First-principles data

DFT (PBE) run on ordered Ge₀.₅Sn₀.₅I₂, point defect Ag_Sn in a sheet, doped with 25% silver finished: height between the outermost atoms = 3.712 Å, mean distance from the doped site to its 6 nearest neighbours = 3.099 Å, change in area per atom = -3.077 %